formula, symmetry, theory, formation energy [eV per atom]
PbTmZr2, "Cmcm, orthorhombic", r2SCAN meta-GGA, -0.42
LiMg6, "P6_3/m, hexagonal", r2SCAN meta-GGA, -0.02
magnesium cobaltite, "Fd-3m, cubic", r2SCAN meta-GGA, -1.84
F5LiV, "C2/c, monoclinic", r²SCAN+U, -3.08
ScMo, Pm-3m, DFT (PBEsol), 0.39
HfTaSe, P4/nmm, optB86b-vdW, -0.77
K4Ti2(O2)2F8·H2O, "C2/c, monoclinic", r²SCAN+rVV10, -2.69
GeSb3Se6, R3, r²SCAN+rVV10, -0.17
Sc2ZrO5, Pnma, HSE06 hybrid DFT, -3.54
ordered Ge0.125Si0.875O2, "Immm, orthorhombic", r2SCAN meta-GGA, -2.73
AlCuTe4Zn2, "I-42m, tetragonal", r²SCAN+rVV10, -0.47
Ti8CN3, Cmmm, r2SCAN meta-GGA, -1.29